{"compound": "F/a-HfO2 at 6.7 F atoms nm⁻²", "system": "surface Hf atom (bonded to 5 O and F; 3.2 Å below the surface's top heavy atom; one of 2 alike)", "method": "PBEsol ΔSCF on r²SCAN+rVV10 geometries", "remark": "its lab check passed, but had no case like this; one small patch, and a learned potential made the glass; the surface is metastable, as it has a lower form; less sure for a transition metal in a compound", "binding energy offset of the hafnium 4f7/2 photoemission peak from the substrate's own peak [eV]": 0.60}